{"formula": "low-density amorphous InGaZnO₄ (4.75 g/cm³)", "case": "O atom (bonded to 3 In and 1 Zn; 3.31 Å from the defect) at an O vacancy (charge 0; the missing O was bonded to 1 In, 1 Ga and 1 Zn; nearest metals In at 1.6 Å, Ga at 1.7 Å, Zn at 1.8 Å, In at 3.7 Å and Zn at 4.0 Å)", "xc": "HSE06 on r2SCAN geometries", "remark": "such values missed their lab check; a learned potential made the glass; the sign means little, as η is near 1", "C_Q (e²qQ/h) of ¹⁷O [MHz]": 2.49}